Computed values

Calculations on a surface O atom (bonded to H and 2 Al, and to W of the adsorbate; donating 2 H bonds to O; level with the adsorbate-free surface's top heavy atom; one of 2 alike) beside the adsorbed product of the step O-H* + W(NtBu)2(NMe2)2 → O-W(NtBu)2(NMe2)* + HNMe2 on hydroxylated α-Al2O3(0001), with 15.3 bridging OH per nm² (coverage 0.73 per nm²) with r²SCAN on r²SCAN+rVV10 geometries (remark: the product may have lower forms) yield a Bader charge on O in the ground state of -1.50 e, a Bader charge of O with the core hole (hole charge included) of -1.11 e and a spread of the O 1s initial-state shifts across like atoms (highest minus lowest) of 0.23 eV. Calculations on (111) cleavage with O replacing Si atoms at the fracture plane in CoSi2 (space group Fm-3m) (fluorite structure, O sheet at 2.05 nm⁻², i.e. 1/4 per planar primitive cell, no net charge, cut through the 1.53 Å interlayer gap, Si outermost on both fracture faces, O present before cleaving) with DFT-r2SCAN (remark: r2SCAN probably overstates the clean faces' magnetism) yield a QTAIM atomic charge q(O) of -1.39 e, a d_min(O-Si) of 1.667 Å and an elongation along the sheet normal of -0.02 Å. With DFT-r2SCAN, we obtain for a Sc-on-Y substitution (Sc(Y)) in cubic Y2O3 (defect charge 0, at the Y position coordinated by 6 oxygen atoms at 2.28 Å) a mean Bader charge on 6 O atoms at 2.2 Å from the defect centre of -1.45 e, a mean Bader charge on 6 Y atoms at 3.5 Å from the defect centre of 2.20 e, a mean Bader charge on 3 Y atoms at 4.0 Å from the defect centre of 2.20 e and a mean Bader charge on 6 O atoms at 4.3 Å from the defect centre of -1.47 e. With DFT-r2SCAN, we obtain for the Sn–La complex (Sn(Hf)–La(Hf)) in monoclinic HfO2 (defect charge of -1) a Bader charge of one O atom 0.9 Å from the defect center of -1.30 e, a Bader charge of one O atom 2.2 Å from the defect center of -1.31 e, a Bader charge of one O atom 2.3 Å from the defect center of -1.30 e, a Bader charge of one O atom 2.6 Å from the defect center of -1.34 e, a Bader charge of one Hf atom 2.9 Å from the defect center of 2.63 e and a Bader charge of one Hf atom 3.1 Å from the defect center of 2.64 e.